{"compound": "α-cristobalite SiO₂(101) surface with 4.9 single silanol groups per nm²", "system": "N atom (in C9H17HfN2O3; bonded to 2 C and Hf; accepting an H bond from O; one of 2 alike) of the adsorbed product of the step O-Hf(C5H5)(NMe2)2* + O3 → O-Hf(C5H5)(NMe2)(NMeCH2-OOOH)* (earlier: HfCp(NMe2)3 binds at O-H and loses NMe2 as HNMe2), surface coverage 0.61 nm⁻²", "method": "r²SCAN ΔSCF on r²SCAN+rVV10 geometries", "remark": "not checked against measurements; the product may have lower forms", "core-level N 1s binding-energy shift (relative to N bonded to 2 C and Hf in gaseous HfCp(NMe2)3) [eV]": 0.68, "initial-state part of the N 1s shift (relative to N bonded to 2 C and Hf in gaseous HfCp(NMe2)3) [eV]": 1.17, "final-state (screening) part of the N 1s shift (relative to N bonded to 2 C and Hf in gaseous HfCp(NMe2)3) [eV]": -0.49}
{"compound": "underdense amorphous InGaZnO₄ of density 5.24 g/cm³", "system": "O atom (bonded to 2 In and 1 Zn; 2.81 Å from the defect) at an O vacancy (charge +2; the missing O was bonded to 3 In and 1 Zn; nearest metals In at 2.4 Å, In at 2.6 Å, Zn at 2.8 Å, In at 3.2 Å and Zn at 3.3 Å)", "method": "HSE06 on r²SCAN geometries", "remark": "such values missed their lab check; a learned potential made the glass; includes a lasting rearrangement of the glass", "quadrupole coupling C_Q of ¹⁷O [MHz]": 5.29}
{"compound": "amorphous Ga-Zn oxide (Ga:Zn = 1:5)", "system": "O atom (bonded to 4 Zn; 3.06 Å from the defect) at interstitial H (charge -1; as a hydroxyl; nearest metals Zn at 2.2 Å, Ga at 2.3 Å, Zn at 2.5 Å, Zn at 2.6 Å and Zn at 2.7 Å)", "method": "r²SCAN", "remark": "such values missed their lab check; a learned potential made the glass; metals trap two of the electrons, and in HSE06 such forms are almost never as stable as charge +1; includes a lasting rearrangement of the glass; the sign means little, as η is near 1", "quadrupole coupling C_Q of ¹⁷O [MHz]": 1.64, "field-gradient asymmetry η": 0.96}
{"compound": "Ne + Cl system (two neutral atoms in free space)", "system": "lowest of the calculated electronic states", "method": "scalar-relativistic r²SCAN", "highest occupied orbital energy (0.4 Å apart) [eV]": -4.17, "highest occupied orbital energy (0.45 Å apart) [eV]": -4.47, "highest occupied orbital energy (0.5 Å apart) [eV]": -4.10, "highest occupied orbital energy (0.6 Å apart) [eV]": -3.97, "highest occupied orbital energy (0.7 Å apart) [eV]": -3.92, "highest occupied orbital energy (0.8 Å apart) [eV]": -3.72}